First-principles data

| Formula | Theory | Minimum adsorbate–surface H–Pt distance [Å] |
|---|---|---|
| H atom adsorbed on the Pt(111) surface | rev-vdW-DF2 | 1.86 |